1. MgHg2STe2 [P3m1]: DFT (PBEsol) theoretical band gap Eg 0.0 eV
2. B8 aluminum arsenide: HSE06 hybrid DFT theoretical band gap Eg 0.0 eV [measured: AlAs (phase not stated): band gap 2.23 eV (indirect, Gamma-X)]
3. Mg3HgS3Se [Amm2]: r2SCAN meta-GGA hole effective mass (harmonic mean over directions) 0.536 m0, GH 18.61 GPa, Young's modulus E in the Hill approximation 50.37 GPa, ν (Hill average) 0.353, polycrystalline longitudinal sound velocity 4.626 km s⁻¹
4. Sc2Ru6B [Fm-3m]: vdW-DF2 D(E) averaged from about 0.2 eV below to about 0.2 eV above EF 1.220 states/eV per atom
5. FeAl [Pm-3m], +0.8% biaxial strain in the (111) plane: DFT (PBEsol) length of lattice vector a 2.857 angstrom, mass per unit volume 5.897 g cm⁻³, mean NN distance 2.456 angstrom, shortest Al–X distance (X in the first shell) 2.456 angstrom, longest center-to-vertex distance in the Al coordination polyhedron 2.481 angstrom, strain perpendicular to the (111) plane -0.340 % [measured: unstrained FeAl (B2, Pm-3m): a = 2.9 Å (κ2 phase in aluminium bronze); unstrained FeAl (Pm-3m): density 5.56 g/cm³]
6. ScBiFe2O6 [R3], spins ferromagnetic: HISS largest on-site spin moment 4.070 μB
7. Sc3Rh2Pt [P4/mmm], -2% biaxial strain parallel to (001): PBEsol+DMFT maximum dynamically screened moment of a d shell in the paramagnetic state 0.024 μB, maximum instantaneous local moment of a d shell 1.175 μB, ratio of the quasiparticle effective mass to the band mass 1.029
8. SrCd3Al2 [P6/mmm], on the lattice of SrAg3Al2: DFT (PBEsol) stiffness matrix element C33 179.8 GPa, stiffness matrix element C44 42.08 GPa, ν (Hill average) 0.298, polycrystalline longitudinal sound velocity 4.760 km s⁻¹, isotropic aggregate VS 2.551 km s⁻¹, ΘD (elastic) 311.8 K
9. cubic titanium disulfide, +2% biaxial strain parallel to (110): r2SCAN meta-GGA mass per unit volume 3.061 g cm⁻³, mean NN distance 2.435 angstrom, shortest Ti–X distance (X in the first shell) 2.428 angstrom, longest center-to-vertex distance in the Ti coordination polyhedron 2.447 angstrom, strain perpendicular to the (110) plane -0.996 % [measured: unstrained TiS2 (P-3m1): density 3.28 g/cm³]
10. SrLa2Zn3Ag3 [P-62m]: DFT (PBEsol) theoretical band gap Eg 0.0 eV
11. CuFe3PtNi [Pmm2], at a pressure of 2.5 GPa: HSE06 hybrid DFT theoretical band gap Eg 0.0 eV
12. Ca4Zr3O10 [I4/mmm]: DFT-LDA effective mass of electrons 0.51 m0
13. PdNiCuSn [Pmmm]: DFT (PBEsol) D(E) averaged from about 0.2 eV below to about 0.2 eV above EF 0.433 states/eV per atom, average Fermi velocity 5.860 10⁵ m/s, GH 59.89 GPa, Young's modulus E in the Hill approximation 160.7 GPa, ν (Hill average) 0.341, polycrystalline longitudinal sound velocity 4.905 km s⁻¹
14. Si3Se4 [C2/m]: HSE06 hybrid DFT (remark: doubtful: it includes the strain energy of another functional's geometry) E_f 0.0 eV/atom
15. Pd3Se4 [C2/m], [100] axis strained uniaxially by -1.5%: r2SCAN meta-GGA D(E) averaged from about 0.2 eV below to about 0.2 eV above EF 0.449 states/eV per atom
16. InGaN2 [R-3m]: DFT (PBEsol) lowest optical-branch frequency at the BZ center (negative for an imaginary mode) 126.3 cm-1
17. cesium bromide (CsBr) [Pm-3m], cell parameters taken from TlBr: DFT-LDA hole effective mass (harmonic mean over directions) 0.644 m0
18. InAl3N3Sb [Cm]: HISS average volume per atom 16 A^3/atom
19. SnBi2ZrO6 [R3], strained +1.5% in shear between [0001] and [1-100]: r2SCAN50 theoretical band gap Eg 5.1 eV
20. Cr2B [Fddd], +3.6% biaxial strain in the (001) plane, other dimensions held: SevenNet-l3i5 (machine-learned potential) ΔE vs. the undeformed cell 47.30 meV atom⁻¹, half-trace of the in-plane stress tensor (compression negative) 20.30 GPa
21. NaNCO [R3m]: DFT (PBEsol) static εr 4
22. La2VNiO6 [R-3]: PET-OMat-S (machine-learned potential) (remark: not the ground state) stiffness matrix element C11 243.7 GPa, stiffness matrix element C12 146.2 GPa, stiffness matrix element C13 101.6 GPa, stiffness matrix element C33 234.6 GPa, stiffness matrix element C44 -30.80 GPa
23. C15 LaNi2 [Fd-3m]: HSE06 hybrid DFT (remark: without LO-TO splitting) highest optical phonon frequency at Γ 221 cm-1
24. NaLaCu2I6 [R-3]: DFT (PBEsol) (remark: without LO-TO splitting) highest optical phonon frequency at Γ 187 cm-1